We ran DFT-r2SCAN on Pt1 Rh1 Ti1 Zn1(100) surface in I-4m2, no. 119 (t_film = 4.0 Å) and found that its work function is 4.71 eV. When Al3 Ru2(101) surface in I4/mmm, no. 139 (t_film = 9.0 Å) is calculated with mTASK, the work function is 3.20 eV. When Hf2 Zr7(10-10) surface in P-62m, no. 189 (t_film = 7.5 Å) is calculated with DFT-PBEsol, the work function is 4.23 eV. When Ag1 Y3 Zn2(101) surface in P4/mmm, no. 123 (t_film = 10.1 Å) is calculated with DFT-HSE06, the work function is 3.31 eV. We ran DFT-HSE06 on the (10-10) surface of Hf6Si2P in P-62m (6.2 Å film) and found that its work function is 3.97 eV. When the (110) surface of MgYCu2 in Fm-3m (9.3 Å film) is calculated with r²SCAN+D3(BJ)+SOC, the work function is 3.12 eV. When Al1 Ga3 La1(100) surface in I4mm, no. 107 (t_film = 11.2 Å) is calculated with DFT-HSE06, the work function is 3.79 eV. When B1 S2 Se3 Y6(010) surface in C2/m, no. 12 (t_film = 5.9 Å) is calculated with MVS (remark: doubtful), the work function is 2.45 eV. When the (110) surface of Hf4MoPd in P4/mmm (11.7 Å film) is calculated with HSEsol, the work function is 4.27 eV. When Ga-site Sn in a sheet of Ga1 Ni3 Te2 (x_Sn = 25%) is calculated with DFT-r2SCAN, the work function is 4.37 eV. When Au1 Ni1 Ta1 Ti1(110) surface in P4mm, no. 99 (t_film = 4.5 Å) is calculated with HISS, the work function is 4.27 eV. We ran r²SCAN+rVV10 on the (10-10) surface of Sc3Pt2 in P-3m1 (15.7 Å film) and found that its work function is 3.90 eV. When Mn2 S4 V1(001) surface in C2/m, no. 12 (t_film = 10.4 Å) is calculated with DFT-HSE06, the work function is 5.47 eV. We ran DFT-HSE06 on Ba1 In3 Sr2(101) surface in P4/mmm, no. 123 (t_film = 7.7 Å) and found that its work function is 2.90 eV. When the (100) surface of CaRuBN in P4/nmm (7.1 Å film) is calculated with optB86b-vdW, the work function is 3.86 eV. When Ti1 V1 Zn4(110) surface in P4/mmm, no. 123 (t_film = 7.7 Å) is calculated with WC (remark: doubtful), the work function is 3.44 eV.